Computed values

Compound  Case  Functional  Remark  Distance between the attacked As and the leaving Se [Å]  As(attacked)–O(molecule) distance [Å]  r(O_mol···H_transferred) [Å]  Internuclear distance r from the migrating H to the leaving-group Se [Å]
amorphous As$_2$Se$_3$ network  reaction As-Se + H2O → As-OH + H-Se of one molecule with one As-Se bond, at one 2.4 Å bond picked as typical, with the attacked As bonded to 3 Se, and the leaving Se to 1 Se and 1 As at an angle of 97° to the bond, with the molecule beside it, before it reacts  r2SCAN+rVV10  a learned potential made the glass  2.40  5.87  0.97  5.23